{"compound": "short-circuited Hf(0001)/Hf0.5Zr0.5O2(001)/Hf(0001) capacitor with a polar Pca2_1 film", "system": "8 cation planes thick, ordered alloy, hcp Hf strained to fit the film, abrupt single-domain model, polarization counted from cubic fluorite, polarized from bottom to top, with one O moved from the film's outermost layer into the electrode at the bottom interface, one per 79 Å², neutral cell", "method": "r²SCAN+rVV10", "remark": "not checked against measurements; the electrode is strained by up to 5.1%", "vacancy–Zr NN distance in the optimized structure [angstrom]": 2.16, "vacancy–O NN distance in the optimized structure [angstrom]": 2.72, "vacancy–Hf NN distance in the optimized structure [angstrom]": 2.02, "shortest O–Hf separation of the relocated O after relaxation [angstrom]": 2.17}
{"compound": "short-circuited Pt(110)/ZrO2(001)/Pt(110) capacitor with a polar Pca2_1 film", "system": "8 cation planes thick, fcc Pt strained to fit the film, abrupt single-domain model, polarization counted from cubic fluorite, polarized from bottom to top, with one O moved from the film's outermost layer into the electrode at the top interface, one per 80 Å², neutral cell", "method": "r²SCAN+rVV10", "remark": "not checked against measurements; the electrode is strained by up to 5.3%; an electrode reconstructed; the defect may be spread over several sites", "vacancy–Zr NN distance in the optimized structure [angstrom]": 1.91, "vacancy–Pt NN distance in the optimized structure [angstrom]": 1.75, "vacancy–O NN distance in the optimized structure [angstrom]": 2.15, "shortest O–Pt separation of the relocated O after relaxation [angstrom]": 2.01}